Computed values

crystal  symmetry  case  theory  peak τ-scaled power factor σS²/τ at 600 K under the constraint abs(S) ≥ 100 μV K⁻¹ [×10¹⁰ W/(m K² s)]  peak τ-scaled power factor σS²/τ at 900 K under the constraint abs(S) ≥ 100 μV K⁻¹ [×10¹⁰ W/(m K² s)]
CuMg2GaS4  I-42m  electrons  HSE06+SOC  5.4  11